DFT results

* ScInP₂ in P4/mmm: LDA calculated electronic band gap 0.00 eV
* Cd2BiTaO6 in R-3, -2% biaxial strain in the (0001) plane: HSE06@PBE calculated electronic band gap 3.29 eV
* 2H-CuInO₂: revPBE calculated electronic band gap 0.26 eV
* Pb₂TiSnO₆ in Pmm2, cell parameters taken from Pb₂ZrSnO₆: PBE calculated electronic band gap 1.79 eV
* RuCo₃GeSi₃ in R3, -0.8% axial strain in the [112̄0] direction: PBE calculated electronic band gap 0.00 eV
* Rb₆BiAs in P4/mmm, P = 3 GPa: HSE06+D3(BJ) calculated electronic band gap 1.15 eV
* Cs₂HgF₄ in I4/mmm: LAK calculated electronic band gap 2.73 eV
* Mg₂Zn₃O₅ in Imm2, (010)-plane biaxial strain: +0.5%: PBEsol calculated electronic band gap 1.34 eV; vs measured: Zn0.6Mg0.4O (alloy, wurtzite, P63mc): optical gap = 4.35 eV (film, 298 K, approximate, excitonic absorption edge, barrier layers, optical transmittance)
* AlB3N3P in P3m1, at 1.5 GPa: PBE+D3(BJ) calculated electronic band gap 0.00 eV
* Hg₄S₃Te in Cm, P = 4 GPa: HSE06 calculated electronic band gap 0.31 eV
* CaCuGeSe₃ in P6̄: PBE calculated electronic band gap 0.00 eV
* Sr₆CN₂Te in P4/mmm, P = 6 GPa: HSE06 calculated electronic band gap 0.68 eV
* Cs2LiBiBr6 in P4/mmm: HSE06@PBE calculated electronic band gap 1.72 eV
* In₄Sb₃I₃ in P2/m, (001)-plane biaxial strain: -2.25%: optB86b-vdW calculated electronic band gap 0.00 eV
* GeS, sheet, +0.5% biaxial strain in its plane: r2SCAN calculated electronic band gap 2.08 eV
* NbMoO₅ in Amm2, (001)-plane biaxial strain: -2.25%: PBEsol calculated electronic band gap 0.00 eV